{"formula": "MgAu₅Hg₂", "sg": "I4/mmm", "xc": "PET-MAD-S 1.6 (machine-learned potential)", "E_f [eV/atom]": -0.16}
{"formula": "Cd₂InVAs₄", "sg": "I4̄", "xc": "DFT (LDA)", "remark": "doubtful: it includes the strain energy of another functional's geometry", "E_f [eV/atom]": 0.04}
{"formula": "Mg₄Pd₂GaAl", "sg": "P6̄", "xc": "DFT-PBEsol", "E_f [eV/atom]": -0.51}
{"formula": "ordered Cd₀.₇₅Hg₀.₂₅Se", "sg": "Pmm2", "xc": "DFT-r2SCAN", "E_f [eV/atom]": -0.62}
{"formula": "Cr3Fe", "sg": "Cmcm", "xc": "DFT-PBEsol", "E_f [eV/atom]": 0.09}
{"formula": "In2AlPAs2", "sg": "Imm2", "xc": "DFT-PBEsol", "E_f [eV/atom]": -0.28}
{"formula": "CaZnAsI", "sg": "R3̄m", "xc": "r2SCAN+D4", "remark": "doubtful: it includes the strain energy of another functional's geometry", "E_f [eV/atom]": -1.26}
{"formula": "Ti₂Nb₃Ru₅", "sg": "P4/mmm", "xc": "PET-OMat-S (machine-learned potential)", "E_f [eV/atom]": -0.40}